DFT results

DD-PBE0 on HSE06 geometries run on alpha-alumina (space group R-3c), Cu_i–Mg_Al, charge -1, spin 1/2, about C3 symmetry, nucleus: Cu with 2 Al at 2.12 to 2.35 Å and 6 O at 2.14 to 2.18 Å, part of the defect, 2.12 Å from the atom with the most spin (remark: not checked against measurements; this charge is never the stable one) finished: CQ(⁶³Cu) = -4.16 MHz
r2SCAN on HSE06 geometries run on wurtzite ZnO (space group P63mc), Cu on Zn's site next to Si on Zn's site, charge +2, spin 1/2, about C1 symmetry, nucleus: Cu with 3 O at 1.88 to 1.89 Å, part of the defect and with the most spin (remark: transition-metal guests' couplings missed their lab check; much of the isotropic part may be the PAW potential's error; the orbital term is left out, and may be large) finished: isotropic hyperfine coupling constant a_iso for ⁶³Cu = -247 MHz
HSE06 on r2SCAN geometries run on amorphous oxide of In and Ga in the atomic ratio 1:1, O atom (bonded to 1 In and 2 Ga; 3.96 Å from the defect) at interstitial H (charge +1; as a hydroxyl; nearest metals Ga at 2.3 Å, Ga at 2.5 Å, In at 2.7 Å, In at 2.8 Å and Ga at 3.3 Å) (remark: such values missed their lab check; a learned potential made the glass; includes a lasting rearrangement of the glass) finished: ¹⁷O quadrupolar coupling constant C_Q = 4.77 MHz
r2SCAN ΔSCF run on gallium nitride, Be_i–B_Ga, charge 0, atom: B with 3 N at 1.44 to 1.52 Å and 1 Be at 2.00 Å, part of the defect (remark: such values missed their lab check, which had only other elements) finished: B 1s core-level shift with respect to B_Ga in the 0 charge state = -1.11 eV, B 1s BE shift due to initial-state effects, relative to the B-on-Ga defect at q = 0 = -0.91 eV, final-state component of the B 1s CLS (vs. B_Ga with q = 0) = -0.20 eV
r2SCAN run on amorphous oxide of In and Zn in the atomic ratio 2:1, Zn atom (bonded to 4 O; 3.72 Å from the defect) at interstitial H (charge -1; as H on metal; nearest metals Zn at 1.6 Å, Zn at 2.4 Å, In at 2.7 Å, In at 3.3 Å and In at 3.4 Å) (remark: such values missed their lab check; a learned potential made the glass; usually not the lowest form at this charge) finished: nuclear quadrupole coupling constant C_Q of ⁶⁷Zn = -18.2 MHz, electric field gradient asymmetry parameter = 0.51
LAK on r2SCAN geometries run on amorphous oxide of Ga and Zn in the atomic ratio 1:2, O atom (bonded to 2 Ga and 2 Zn; 2.86 Å from the defect) at an O vacancy holding two H (charge 0; as two H on metals; the missing O was bonded to 2 Ga and 1 Zn; nearest metals Zn at 1.7 Å, Ga at 2.3 Å, Ga at 2.3 Å, Zn at 3.4 Å and Ga at 3.4 Å) (remark: such values missed their lab check; a learned potential made the glass) finished: ¹⁷O quadrupolar coupling constant C_Q = -1.89 MHz
r2SCAN run on non-crystalline In2O3, In atom (bonded to 6 O at 2.03 to 2.60 Å), quenched, defect-free, sample ID 5 (remark: such values missed their lab check, which had only other elements; a learned potential made the glass) finished: nuclear quadrupole interaction constant C_Q(¹¹⁵In) = -345 MHz, electric field gradient asymmetry parameter = 0.38
rev-vdW-DF2//r2SCAN+rVV10 run on β-phase ZrF4(-111), ligand transfer F* + SiCl2(CH3)2 → Cl* + SiFCl(CH3)2, which hands Cl to a top Zr atom (originally bonded to 6 F), 1.80 nm² surface cell (remark: not checked against measurements) finished: adsorption energy E_ads prior to reaction, with negative values for exothermic adsorption = -0.51 eV, reaction energy at infinite separation of both reactants and products = -0.14 eV, E(adsorbed products) − E(separated reactants) = -0.50 eV, E_des of the gaseous product = 0.36 eV
r2SCAN+rVV10 with HSE06 band edges run on BiSbTe3 (space group P2/m), point defect Ga_Sb, ordered alloy, at the chemical-potential limit that minimizes the defect formation energy, μ_Ga = -0.88 eV and μ_Sb = -0.26 eV referenced to the elements (remark: an unsure finite-size correction; not checked against measurements) finished: E_form at the VBM (q = 0) = 0.60 eV, formation energy ΔEf with the Fermi level at the center of the bandgap = 0.60 eV
rev-vdW-DF2 with HSE06 band edges run on α-quartz germanium dioxide (space group P3121), point defect Co_Ge, atoms exchanged with reservoirs of the pure elements (remark: not checked against measurements) finished: formation energy ΔEf with the Fermi level at the center of the bandgap = 3.58 eV, ground-state defect charge for EF − EV = Eg/2 = 0.00 e
r2SCAN run on amorphous oxide of Ga and Zn in the atomic ratio 2:1, O atom (bonded to 1 Ga and 2 Zn at 1.82 to 1.91 Å) (the lower in coupling of 2 such), quenched, defect-free, sample ID 4 (remark: such values missed their lab check; a learned potential made the glass) finished: ¹⁷O quadrupolar coupling constant C_Q = 4.63 MHz, electric field gradient asymmetry parameter = 0.28
DD-PBE0 on HSE06 geometries run on gallium arsenide, Ga_As–C_As, charge 0, spin 1/2, about Cs symmetry, nucleus: As with 4 Ga at 2.45 to 2.47 Å, 4.02 Å from the atom with the most spin, mean of 2 alike (remark: probably depends on the cell's size) finished: spin density integrated over the atom's Voronoi cell = 0.060 electrons